Computed values

rock-salt CaO with 2 Sr for Ca in 16 formula units (one quasi-random cell, stress-free, space group Fmmm, pseudocubic axes a ≤ b ≤ c) was studied in DFT (PBEsol) (remark: the same calculation in PBEsol on the r2SCAN+rVV10 structure missed its lab check), where its ε∞,aa equals 3.86, its ε∞ along b equals 3.86 and its electronic (ion-clamped) permittivity along c equals 3.87.
A Cu atom (in C5H7CuO2; bonded to 2 O, and to O of the surface) of the adsorbed product of the step O-H* + Cu(acac)2 → O-Cu(acac)* + Hacac on (101) surface of α-cristobalite SiO2 with a single-silanol density of 4.9 nm⁻² (adsorption density 0.61 nm⁻²) was studied in r2SCAN ΔSCF on r2SCAN+rVV10 geometries (remark: not checked against measurements; the product may have lower forms; less sure, as electrons probably drifted into a level that the hole pulls down; about the mean of a spin-split line; less sure for a transition metal in a compound), where its core-level Cu 2p3/2 binding-energy shift (relative to Cu bonded to 2 O and 2 C in gaseous Cu(hfac)(vtms)) equals -0.30 eV and its final-state (screening) part of the Cu 2p3/2 shift (relative to Cu bonded to 2 O and 2 C in gaseous Cu(hfac)(vtms)) equals -1.72 eV.
Within LAK on r2SCAN geometries, an O atom (bonded to 4 Zn; 2.75 Å from the defect) at an O vacancy (charge 0; the missing O was bonded to 1 In and 2 Zn; nearest metals Zn at 1.7 Å, In at 1.8 Å, Zn at 2.3 Å, Zn at 3.4 Å and Zn at 3.5 Å) in amorphous ternary oxide containing indium and zinc in a mole ratio of 1 to 1 (remark: such values missed their lab check; a learned potential made the glass; the structure isn't a minimum in HSE06) is found to have a ¹⁷O quadrupolar coupling constant C_Q of 3.10 MHz.
A surface Al atom (bonded to 3 N, and to C of the adsorbate; level with the adsorbate-free surface's top heavy atom; one of 2 alike) beside adsorbed HfCp(NMe2)3 (with a ligand detached from its metal) on bare AlN(10-10) surface (adsorption density 0.59 nm⁻²) was studied in r2SCAN ΔSCF on r2SCAN+rVV10 geometries (remark: its lab check passed, but had no case like this; partly dissociated, with a bond stretched by over 18%; at best metastable, as a reacted form is lower), where its XPS chemical shift of Al 2p3/2 from the substrate component equals 0.14 eV, its Al 2p3/2 initial-state shift vs. the substrate line equals 0.23 eV and its final-state contribution to the Al 2p3/2 core-level shift relative to the substrate peak equals -0.09 eV.
Within r2SCAN meta-GGA, near-interface regular Ge-Ge bond in GeO2 on Ge(001) (0.8 Å into the Ge from interface 2, at a site bonded to 3 Ge + 1 O, Fermi level at the VBM of Ge) (remark: one site in one model; not checked against measurements) is found to have a formation energy from the neutral site as built, charge 0 of 0.00 eV.
an O vacancy with 2 N in place of 2 O beside it near the interface of orthorhombic Hf0.5Zr0.5O2(100) on amorphous SiO2 (0.3 Å deep in the o-phase Hf0.5Zr0.5O2, relative to interface 1) was studied in HSE06 hybrid DFT (remark: one site in one model; the defect moves or rebonds away from this site; includes a wider rearrangement of the stack; not checked against measurements), where its passivation reaction energy (negative if exothermic) exchanging atoms with N2 molecules and O2 molecules (Fermi level at mid-gap of orthorhombic Hf0.5Zr0.5O2) equals 5.98 eV.
monoclinic HfO2, space group P21/c, doped with lanthanum (12.5% of cation sites) and containing 3.12% compensating oxygen vacancies (lattice-matched to the polar phase's (001) plane under +2% biaxial strain, own minimum-energy orientation, cation disorder from a single Hf28La4O62 SQS) was studied in r2SCAN+rVV10, where its effective CN of La equals 6.5, its mean bond length around La equals 2.390 Å, its effective CN of Hf equals 6.4, its mean bond length around Hf equals 2.123 Å, its effective CN of O equals 3.2 and its mean bond length around O equals 2.136 Å.
An O atom (bonded to 4 Zn at 1.91 to 2.01 Å) in amorphous ternary oxide containing gallium and zinc in a mole ratio of 1 to 2 (defect-free, melt-quenched sample 4) was studied in r2SCAN with semicore states (remark: such values missed their lab check; a learned potential made the glass; the sign means little, as η is near 1), where its ¹⁷O quadrupolar coupling constant C_Q equals -1.71 MHz.
A complex of substitutional N on the O site and an O vacancy defect in MgO [Fm-3m, cubic] (net charge 0, spin state S = 1/2, defect symmetry ~C2v) was studied in PBEsol on HSE06 geometries, where its total spin population on the Mg atoms equals 0.72 electrons, its total spin population on the N atoms equals 0.06 electrons and its total spin population on the O atoms equals 0.22 electrons.
A Zn atom (bonded to 5 O; 2.74 Å from the defect) at interstitial H (charge -1; as a hydroxyl; nearest metals Ga at 2.1 Å, Ga at 2.3 Å, In at 2.4 Å, Zn at 2.7 Å and Zn at 3.2 Å) in a-In–Ga–Zn–O with cation ratio In:Ga:Zn = 2:3:1 was studied in LAK on r2SCAN geometries (remark: such values missed their lab check; a learned potential made the glass; the structure isn't a minimum in HSE06; metals trap two of the electrons, and in HSE06 such forms are almost never as stable as charge +1), where its ⁶⁷Zn quadrupole coupling constant (C_Q) equals -26.7 MHz.
Mo diffusion along the Σ7 (21-30)[0001] symmetric tilt grain boundary in hcp Ru was studied in DFT (PBEsol) (remark: the same calculation in r2SCAN missed its lab check), where its substitutional molybdenum energy relative to the most stable molybdenum state there equals 0.00 eV, its excess energy of the Mo_Ru–V_Ru defect complex over the most favorable Mo state there equals 1.32 eV and its ΔE of the Mo interstitial or interstitialcy vs. the most stable Mo configuration there equals 1.46 eV.
An In atom (with a share of the trapped electrons; neighbours O at 2.15, 2.16, 2.21, 2.34 and 2.35 Å; nearest metal In at 2.86 Å; 2.86 Å from the defect) at interstitial H (charge -1; as a hydroxyl; nearest metals Zn at 2.2 Å, Zn at 2.2 Å, Zn at 2.6 Å, In at 2.7 Å and In at 2.9 Å) in amorphous ternary oxide containing indium and zinc in a mole ratio of 1 to 2 was studied in LAK ΔSCF on r2SCAN geometries (remark: not checked against measurements; a learned potential made the glass; it may ionize in a larger cell; metals trap two of the electrons, and in HSE06 such forms are almost never as stable as charge +1; without the cell's charged background, about 0.2 eV higher per unit of positive charge), where its indium 3d core-level binding energy minus its mean value in the film without defects equals -0.46 eV.